DFT results

According to r2SCAN+U, MnAlTeO6 (C2/c) has a quadrupole coupling size (Al) of 7.15 MHz, a highest NQR line (Al) of 2.09 MHz, a field gradient Vzz (Te) of 9.32 ×10²¹ V/m² and a field gradient's asymmetry (Te) of 0.16. At the r²SCAN level, HoAu2Si2 (I4/mmm) shows a mean Bader basin volume (Ho) of 16.6 Å³, a mean Bader basin volume (Au) of 21.6 Å³ and a mean Bader basin volume (Si) of 15.6 Å³. At the r²SCAN level, ZrAs2 (Pnma) shows a resistivity times mean free path along worst axis of 156 ×10⁻¹⁶ Ω m². At the r2SCAN+U level, Cs2Co3FeF12 (R-3m) shows a site moments (Co) of 2.84 μB and a site moments (Fe) of -4.07 μB.